Within rev-vdW-DF2, the band of the O-H stretch of weakly hydrogen-bonded OH bonded to Si (the lower in wavenumber of 2 such; one mode per cell) at the reacting site before the step O-SiMe3* + MoO2Cl2 → O-MoO2Cl* + SiMe3Cl (earlier: SiMe3(NMe2) binds at O-H and loses NMe2 as HNMe2) on hydroxylated α-cristobalite SiO2(101) (single silanols, 4.9 OH/nm²) (supercell cross-section 1.6 nm²) (remark: such values missed their lab check in r2SCAN+rVV10) is found to have a harmonic frequency of 3542 cm⁻¹.